crystal; case; theory; remark; result
Ge•(Si₂Ge) dangling bond near the relaxed Si0.5Ge0.5(001)/SiO2 boundary; 0.9 Å into the Si0.5Ge0.5 from interface 1, total charge 0, reaction: Ge• + H2S → Ge-SH + H; LC-ωPBE; "one path at one site in one model; the released atom ends up bonded, not free; not checked against measurements"; "E_TS − E_IS 1.08 eV; reverse activation energy 0.61 eV; energy difference between final and initial states, E_f − E_i 0.47 eV"
O vacancy near the interface of SiO2 on polar 4H-SiC surfaces; 5.2 Å into the amorphous SiO2 from interface 1, the Si face, (0001), of 4H-SiC against SiO2, total charge 0, reaction: Si-Si + a free H atom → Si• + H-Si, or a bridge of H; RPBE; "one path at one site in one model; the start is hardly a minimum; the climb out of an intermediate well exceeds this barrier; more than one step, with one saddle converged; not checked against measurements"; E_TS − E_IS 0.05 eV